D022 NbAl₃ [I4/mmm] by SCAN+rVV10 => density of states within about 0.4 eV of the Fermi level 0.162 states/eV per atom
Al₂B₃As₃Sb₂ [Imm2] by PBEsol => bulk modulus 89 GPa